compound, system, method, remark, result
a-SiO₂ (4.1 OH/nm²), "band of the bend of OH bonded to Si (mixed with the antisymmetric N-C stretch of CH3 bonded to N; the highest in wavenumber of 3 such; one mode per cell) at the reacting site after the step O-H* + SiMe2(NMe2)2 → O-SiMe(NMe2)2* + CH4, supercell cross-section 1.5 nm²", rev-vdW-DF2, "not checked against measurements; one small patch, and a learned potential made the glass; the product may have lower forms", IR intensity per cell with the field normal to the surface 18 km/mol
amorphous InGaZnO₄ (a-InGaZnO₄), "O atom (bonded to 2 Ga and 1 Zn at 1.84 to 1.98 Å) (the lower in coupling of 2 such), sample 7, generated by quenching, no defect introduced", LAK on r2SCAN geometries, "such values missed their lab check; a learned potential made the glass; the sign means little, as η is near 1", nuclear quadrupole coupling constant C_Q of ¹⁷O -4.73 MHz
the reaction AlH2Br* → AlH2* + Br* on Al-terminated Al3Ta(110), -, rev-vdW-DF2, this method puts whole depositions too far uphill, "energy change of the surface reaction, each species adsorbed on its own 0.48 eV"
single ruthenium adatom on ruthenium (0001) with a quarter-monolayer oxygen coverage, -, RPBE, "not checked against measurements; the adatom is metastable, as it's lower once it enters or rearranges the surface; the added element's arrangement is assumed", activation energy for adatom hopping along the easiest direction 0.862 eV
SiF(CH3)3 adsorbed on Mo(110), -, r2SCAN+rVV10//rev-vdW-DF2, the same calculation in rev-vdW-DF2 missed its lab check on binding energies, adsorption free energy in the harmonic approximation at 200 °C and 10 Pa 0.48 eV; adsorption free energy in the harmonic approximation at 300 °C and 10 Pa 0.71 eV; adsorption free energy in the harmonic approximation at 400 °C and 10 Pa 0.94 eV
"HfBr₄ on O-terminated TiN(111), with 1 ML O in the next-layer N sites and 1/3 of the O atoms capped by H", molecularly adsorbed at 1.08 per nm², r2SCAN+rVV10, not checked against measurements; an idealized termination, binding energy to the surface (negative if bound) -1.38 eV
vacuum-separated ZrO₂ (001) slab containing 3 cation planes and constructed from the non-centrosymmetric orthorhombic structure (space group Pca2_1), "P ∥ c, 1×2 cell, 1 O²⁻ moved (P− face → P+ face) per 53 Å²", r2SCAN on r2SCAN+rVV10 geometries, not checked against measurements; it may have no barrier to the lower form; only metastable, surface energy γ (mean of both faces) 1.88 J m⁻²; relative energy ΔE referenced to monoclinic P21/c bulk 1096.4 meV per cation; electron potential energy in vacuum outside the positive polar surface minus that outside the negative one 0.69 eV
molybdenum disilicide (MoSi₂), "step edge parallel to [11̄0] between (110) terraces, C11b structure, unreconstructed, one layer high, from the vicinal (1 1 -1) surface with terraces 7.8 Å wide, second lowest-energy edge termination in PBEsol at midway chemical potentials, whose least coordinated atom is Si with 5 neighbours, stoichiometric, for the Si atom with 5 neighbours within 3.13 Å", GGA-PBEsol, -, displacement Δz from the ideal bulk site along the outward normal of the vicinal surface 0.04 angstrom; mean bond-length relaxation (d − d_bulk)/d_bulk -1.2 %